- Pb₂TiHfO₆ (lead titanium hafnium oxide) [P4/mmm], pressurized to 4 GPa: PBE (remark: doubtful) electron band mass 0.73 m_e
- ordered Hf₀.₅Ti₁.₅N [Pmn2₁], +2.4% biaxial strain parallel to (001), zero out-of-plane strain: PBEsol electronic DOS in a window of about ±0.4 eV centered on the Fermi energy 0.540 states/eV per atom, strain energy Es 21.20 meV atom⁻¹, average of the two in-plane principal stresses (tension taken as positive) 10.68 GPa